Simulation summary

[optB86b-vdW] AlZr (11-20) surface (P-6m2, #187), 6.1 Å slab (remark: doubtful: it includes the strain energy of another functional's geometry): E_surf = 1.50 J m-2
[r²SCAN] RbPb2AsBr2 (11-20) surface (P-6m2, #187), 4.3 Å slab: E_surf = 0.22 J m-2
[PBE] Li2GaAlO4 (010) surface (C2/m, #12), 7.2 Å slab: E_surf = 1.65 J m-2
[LDA] GaBP2 (R3m), (11-20) surface, 5.3 Å film (remark: doubtful: it includes the strain energy of another functional's geometry): E_surf = 1.00 J m-2
[PBE+rVV10L] wurtzite aluminum nitride (10-10) surface, 5.4 Å slab (remark: doubtful: it includes the strain energy of another functional's geometry): E_surf = 2.18 J m-2
[PBE] Zr2Co2PSb (11-20) surface (R3m, #160), 6.3 Å slab: E_surf = 1.75 J m-2
[MACE-MPA-0 (machine-learned potential)] Ga2AlAs2Sb (I-4m2), (100) surface, 6.3 Å film: E_surf = 0.52 J m-2
[rSCAN] PbMgSSe (R3m), (11-20) surface, 8.0 Å film (remark: doubtful: it includes the strain energy of another functional's geometry): E_surf = 0.38 J m-2
[MACE-MPA-0 (machine-learned potential)] BaAg2HfO4 (010) surface (C2/m, #12), 8.5 Å slab: E_surf = 0.45 J m-2
[PET-OMat-S (machine-learned potential)] beta-molybdenum diboride (11-20) surface, 9.1 Å slab: E_surf = 3.03 J m-2
[PBEsol] MoPt2-type VNi2 (001) surface, 11.3 Å slab: E_surf = 3.05 J m-2
[WC] Hg (Im-3m), (001) surface, 3.8 Å film: E_surf = 0.29 J m-2
[MACE-MPA-0 (machine-learned potential)] HfZr2N3 (100) surface (P21/m, #11), 16.8 Å slab: E_surf = 2.34 J m-2
[PET-OMAD-S (machine-learned potential)] BaSeO3 (P21/m), (010) surface, 8.5 Å film: E_surf = 0.48 J m-2
[MACE-MPA-0+D3(BJ) (machine-learned potential)] TiSiC2 (11-20) surface (P3m1, #156), 6.5 Å slab: E_surf = 2.41 J m-2
[r²SCAN] LaPt2GeSi (010) surface (Pmm2, #25), 10.8 Å slab (remark: doubtful: it includes the strain energy of another functional's geometry): E_surf = 1.10 J m-2
[PBE] α′-CoFe (110) surface, 8.0 Å slab: E_surf = 2.32 J m-2
[CHGNet 0.3.0 (machine-learned potential)] FeB-type HfSi (Pnma), (001) surface, 5.2 Å film: E_surf = 1.42 J m-2
[PBE] InGaAl2P4 (11-20) surface (R3m, #160), 9.8 Å slab (remark: doubtful: it includes the strain energy of another functional's geometry): E_surf = 0.72 J m-2
[PBEsol] PtSi4 (101) surface (P4/nbm, #125), 7.3 Å slab (remark: doubtful: it includes the strain energy of another functional's geometry): E_surf = 1.03 J m-2
[LDA] HfSnSe4 (001) surface (I41/a, #88), 13.7 Å slab (remark: doubtful: it includes the strain energy of another functional's geometry): E_surf = 0.63 J m-2
[PBE+D3] sodium lanthanum oxide (110) surface (I41/amd, #141), 5.1 Å slab (remark: doubtful: it includes the strain energy of another functional's geometry): E_surf = 1.59 J m-2
[PBEsol] InGa3As4 (010) surface (Cm, #8), 8.2 Å slab: E_surf = 0.53 J m-2
[PBE] hexagonal tantalum disilicide (0001) surface, 11.0 Å slab: E_surf = 2.36 J m-2